Calculated properties

Ti<sub>2</sub>AlC in P6<sub>3</sub>/mmc, vanadium substitutional on Ti
functional: r2SCAN meta-GGA
Bader charge of V: 1.12 e
magnetic moment of V: 0 μB
relaxation volume: -4.4 Å³
shortest V-C distance: 2.03 Å

hydroxylated MgO(111), with 13.1 bridging OH per nm², reaction O-H* + SiH3(NiPr2) → O-SiH3* + HNiPr2 (first ligand exchange), periodic cell with a 0.91 nm² cross section
functional: r2SCAN+rVV10
length of the new Si-O bond in the product: 1.60 Å

inward diffusive transport of F at the mixed Si–Ti termination of TiSi(210), axes b < c < a, 1.0 F atoms/nm², from its most stable site on the surface to that up to 2.15 Å deep
functional: r2SCAN+rVV10 + harmonic transition-state theory on rescaled rev-vdW-DF2 geometries and vibrations
remark: not checked against measurements
log10 of the rate constant in s⁻¹ (200 °C): -22.7
log10 of the rate constant in s⁻¹ (300 °C): -16.7
log10 of the rate constant in s⁻¹ (400 °C): -12.4

a regular Si-Si bond with added 2 H near the interface of Si4O5N2 on Si(001), 0.1 Å into the amorphous Si4O5N2 from interface 2
functional: HSE06 hybrid DFT
remark: one site in one model; a lower state of another sort isn't counted; not checked against measurements
passivation reaction energy (negative if exothermic) exchanging atoms with H2 molecules (Fermi level at mid-gap of Si): 0.61 eV

lanthanum-doped HfO<sub>2</sub> in the polar Pca2_1 phase, La on 6.25% of cation sites with compensating V_O on 1.56% of O sites, polar-phase (001) in-plane lattice, ε<sub>∥</sub> = -2%, this phase in its lowest-energy epitaxial orientation, single quasirandom Hf<sub>30</sub>La<sub>2</sub>O<sub>63</sub> supercell
functional: HSE06 on r2SCAN+rVV10 geometries
remark: not checked against measurements
theoretical band gap (counting any defect levels): 5.13 eV

the gas-phase protolysis Si(CH3)2(N(CH3)2)(OCH3) + CH3OH → Si(CH3)(N(CH3)2)(OCH3)2 + CH4
functional: r2SCAN-D4//ωB97X-D3(BJ)
remark: the same calculation in ωB97M-V missed its lab check on activation energies
activation enthalpy at 298 K (from separated reactants, singlet path): 151.8 kJ/mol

Fe in Im-3m, Ta on Fe's site at the 1/2⟨111⟩ screw dislocation, Burgers vector 1/2⟨111⟩, line along ⟨111⟩, one defect per 7.4 Å of line
functional: RPBE
remark: functionals differ widely in iron
Hirshfeld moment of Ta (in the bulk): 0.57 μB

gaseous Fe(PF3), name: (trifluorophosphine)iron
functional: binary-encounter-Bethe (BEB) theory on G0W0 levels//ωB97X-D3(BJ)
remark: not checked against measurements; a ground state's spin is unsure
peak total electron-impact ionization cross section: 10.8 Å²
electron energy at the peak of the ionization cross section: 98 eV

exit-channel complex of the protolysis AlCl2F(g) + HF(g) → AlClF2(g) + HCl(g), spin singlet
functional: r2SCAN-D4//ωB97X-D3(BJ)
remark: not checked against measurements
enthalpy at 298 K relative to the separated reactants: -73.2 kJ/mol

tetragonal SrTiO<sub>3</sub>, point defect Tc<sub>Ti</sub>, charge +1, spin 1, about C1 symmetry, nucleus: Ti with 6 O at 1.89 to 2.01 Å, 3.91 Å from the atom with the most spin
functional: PBEsol on HSE06 geometries
remark: not checked against measurements; some of the distortion may be the host's own
quadrupole coupling eQVzz/h of ⁴⁷Ti: -4.54 MHz

Ru2Al3 in I4/mmm, B migration by the interstitial mechanism
functional: r2SCAN meta-GGA
remark: not checked against measurements
migration barrier for diffusion within the (001) plane (without zero-point energy): 1.83 eV
migration barrier for diffusion within the (001) plane (with zero-point energy): 1.79 eV

B-doped anatase TiO<sub>2</sub> (3 B substituting for Ti and 1 interstitial B per 12 formula units), relaxed to zero stress, lowest-energy configuration sampled
functional: HSE06 on r2SCAN+rVV10 geometries
remark: the same calculation in r2SCAN+rVV10 missed its lab check; the rutile cell is partly reconstructed; the rutile cell can't hold a distortion that may lower it; these methods wrongly put other TiO2 phases below rutile
energy relative to the rutile phase: -41.8 meV per formula unit

magnesium-doped Hf<sub>0.25</sub>Zr<sub>0.75</sub>O<sub>2</sub>, monoclinic P21/c polymorph, 3.12% cation-site substitution, 1.56% of O sites vacant as compensation, stress-free, Zr<sub>24</sub>Hf<sub>7</sub>MgO<sub>63</sub> SQS supercell, one configuration
functional: DFT (PBEsol)
remark: not checked against measurements
energy relative to the polar Pca21 phase: -53.5 meV per formula unit

third intermediate in the aqueous cleavage of the Si-N bond of Si(NH2)(OH)2-N(SiH3)2 (a cluster model of silicon nitride) by two HF, 3 further explicit waters, etchant at 1 mol/L, its parts already together, associative path; at this point: adduct
functional: B3LYP-D4/C-PCM
Si-N distance (bond to the leaving group): 1.813 Å

O vacancy close to the o-Hf<sub>0.5</sub>Zr<sub>0.5</sub>O<sub>2</sub>(100)/a-Al<sub>2</sub>O<sub>3</sub> heterointerface, layer: amorphous Al<sub>2</sub>O<sub>3</sub>, distance from interface 2: 3.9 Å, bonded atoms: 3 Al
functional: HSE06 hybrid DFT
remark: one site in one model; a nearby site is lower; a lower state of another sort isn't counted; includes a wider rearrangement of the stack; not converged with the cell's size; a lower structure may be missing; this method missed its lab check
transition level above valence band of orthorhombic Hf0.5Zr0.5O2 (+2/0): 4.28 eV
transition level below conduction band of orthorhombic Hf0.5Zr0.5O2 (+2/0): 1.29 eV
transition level above valence band of amorphous Al2O3 (+2/0): 3.95 eV
transition level below conduction band of amorphous Al2O3 (+2/0): 1.49 eV

alpha-Al<sub>2</sub>O<sub>3</sub>, point defect Ni<sub>Al</sub>, charge -1, spin 1, about C3 symmetry, nucleus: Ni with 6 O at 1.98 to 2.07 Å, part of the defect and with the most spin
functional: PBEsol on HSE06 geometries
remark: transition-metal guests' couplings missed their lab check; much of the isotropic part may be the PAW potential's error; the orbital term is left out, and may be large
isotropic ⁶¹Ni hyperfine coupling a: 58.4 MHz